1. Ru6ThLaB4 in P6/mmm: DFT-PBEsol bulk modulus 240 GPa
2. TiMoCu2 in Pmn21, (010) surface, 9.6 Å film: DFT (LDA) (remark: doubtful: it includes the strain energy of another functional's geometry) surface energy 1.64 J/m²
3. SnSiS4 in P-4m2, neutral V_{Si} defect, 24-atom simulation cell, with respect to the elemental phases: PET-OMat-S (machine-learned potential) (remark: doubtful: it includes the strain energy of another functional's geometry) defect formation energy 5.04 eV
4. Zn2MgSi3N6 in P31m: PET-OMAD-S (machine-learned potential) bulk modulus 173 GPa